Computed values

With MACE-MPA-0 (machine-learned potential), we obtain for ordered SrPbSTe0.5Se0.5 (Pm, No. 6) a mixing energy relative to SrPbSSe and SrPbSTe in the R3m structure of 12.43 meV atom⁻¹.